Calculations on the band of the Si-Cl stretch of Cl bonded to Si (mixed with the motion of the slab's own bonds; one mode per cell) at the reacting site before the step Cl* + H* → HCl(g) (at two bonded surface atoms (Si-Cl and Ge-H)) on otherwise H-covered Si(110) (1.3 nm² cell) with r²SCAN+rVV10 (remark: not checked against measurements; this method's intensities are noisy on Si and Ge, and weak ones by twofold or more) yield an infrared intensity (per cell, field normal to the surface) of 15 km/mol.